{"formula": "Ta2WMo2Si3", "sg": "C2/c", "case": "neutral molybdenum-on-silicon antisite (next to 4 Mo, 2 Si and 4 Ta), relative to the pure elements, supercell of 32 atoms", "xc": "PET-MAD-S 1.6 (machine-learned potential)", "formation energy [eV]": 2.61}
{"formula": "MnFe2ZnN", "sg": "P4/mmm", "case": "neutral iron-on-zinc antisite, relative to the pure elements, supercell of 30 atoms", "xc": "r2SCAN", "formation energy [eV]": 0.17}
{"formula": "Ta2IrAl3", "sg": "P63/mmc", "case": "neutral vacant iridium site, relative to the pure elements, supercell of 36 atoms", "xc": "r2SCAN+SOC", "remark": "doubtful: it includes the strain energy of another functional's geometry", "formation energy [eV]": 3.50}
{"formula": "Sc3MnAl3Si2", "sg": "P31m", "case": "neutral Si-on-Al antisite, 27-atom cell, from the pure elements", "xc": "GAM", "remark": "not the ground state; doubtful: it includes the strain energy of another functional's geometry", "formation energy [eV]": -0.16}